| formula | space group | system | theory | range of the isomer shifts of ⁵⁷Fe's sites [mm/s] | quadrupole splitting of ⁵⁷Fe [mm/s] |
|---|---|---|---|---|---|
| Fe5Si | No. 164 | element: Fe | r2SCAN meta-GGA | 0.09 | 0.82 |